DFT results

orthorhombic HfZrPt₂Ga₄ (No. 38) / rev-vdW-DF2 (remark: doubtful: it includes the strain energy of another functional's geometry) / mixing enthalpy with respect to Cmcm ZrPtGa₂ and Cmcm HfPtGa₂: -0.143 meV atom⁻¹